Calculated properties

| compound | symmetry | case | method | remark | result |
|---|---|---|---|---|---|
| TiTaNb₆ | Amm2 | - | OFR2 | - | DOS within ~0.4 eV of EF 1.443 states/eV per atom |
| Heusler NbNi₂Sn | - | (110) surface plane, thickness t = 6.5 Å | r2SCAN+rVV10 | - | electron work function 4.77 eV |
| Cu₂ZnSiO₄ | C2/m | (010) surface plane, thickness t = 4.2 Å | r2SCAN | - | CBM depth below vacuum 4.27 eV |
| BaIrPtS₂O₄ | C2 | - | OFR2 | - | magnetic moment per atom 0.28 μ_B/atom |
| NbRhPtPd | I-4m2 | Ir substituting for Rh, 20% Ir | HSE06 | - | DOS within ~0.4 eV of EF 0.435 states/eV per atom |
| TiW₂Mn | F4̄3m | (110) surface plane, thickness t = 8.6 Å | r2SCAN | doubtful | DOS within ~0.2 eV of EF 0.827 states/eV per atom; spin polarization P close to the Fermi level -14.76 %; maximum site-projected spin moment 3.577 μ_B |
| SrAu2SiSe4 | I222 | (100) surface, 16.4 Å film | r2SCAN | - | specific surface energy 0.43 J/m^2 |
| PtNiAl₂ | Fm3̄m | - | MACE-MPA-0 (machine-learned potential) | - | volume per atom 13.4 Å³ per atom |